{"formula": "Gd2HgS4", "sg": "#227", "xc": "HSE06", "theoretical energy gap [eV]": 1.2}
{"formula": "NaLa3GeMo3O16", "sg": "#81", "xc": "HSE06", "crystallographic density Dx [g/cm^3]": 5.30, "ΔE vs. competing phases [meV atom⁻¹]": -7}